First-principles data

At the r²SCAN level, Al-terminated L12 Al3Sc(100) with 15.7 O atoms per nm², deposited at random and annealed (averaged over 2 configurations, surface cell area 134 Å²) shows a mean Al-O bond length between added atoms and substrate of 1.80 Å and a mean Sc-O bond length between added atoms and substrate of 2.20 Å.

According to r²SCAN, thin melt-and-quench SiO2 overlayer on the (110) surface of CsCl-type RuAl (film areal density 39×10¹⁴ cm⁻², averaged over 2 structural models, A = 101 Å²) (remark: a learned potential made the layer) has a mean Al-O bond length between added atoms and substrate of 1.97 Å, a mean Ru-O bond length between added atoms and substrate of 2.30 Å and a mean Ru-Si bond length between added atoms and substrate of 2.63 Å.

According to r²SCAN, fcc Al(111) with an ordered adlayer of one O atom per primitive surface cell (primitive surface cell) (remark: the layer's order was imposed) has a mean Al-O bond length between added atoms and substrate of 1.78 Å.

According to r²SCAN, Al-terminated CsCl-type NiAl(100) with 7.6 O atoms per nm², deposited at random and annealed (mean of 2 samples, 131 Å² surface cell) has a mean Al-O bond length between added atoms and substrate of 1.83 Å.

According to r²SCAN, D019 Al3Y(0001) with one adsorbed O atom per cell (cell cross-section parallel to the surface: 137 Å²) has a mean Al-O bond length between added atoms and substrate of 1.82 Å and a mean Y-O bond length between added atoms and substrate of 2.23 Å.

At the r²SCAN level, L12 Al3Lu(111) under a thin melt-quenched SiO2 layer (film areal density 40×10¹⁴ cm⁻², averaged over 2 structural models, A = 120 Å²) (remark: a learned potential made the layer) shows a mean Al-O bond length between added atoms and substrate of 1.83 Å, a mean Al-Si bond length between added atoms and substrate of 2.66 Å, a mean Lu-O bond length between added atoms and substrate of 2.25 Å and a mean Lu-Si bond length between added atoms and substrate of 2.92 Å.

According to r²SCAN, fluorite AuAl2(110) with one adsorbed O atom per cell (153 Å² surface cell) (remark: the bare face reconstructs in this cell) has a mean Al-O bond length between added atoms and substrate of 1.72 Å.

According to r²SCAN, Al-terminated θ-CuAl2(100) with 7.8 O atoms per nm², deposited at random and annealed (mean of 2 samples, cut with its top layer 1.09 Å above the next (Al) layer, 115 Å² surface cell) (remark: the bare face reconstructs in this cell) has a mean Al-O bond length between added atoms and substrate of 1.83 Å.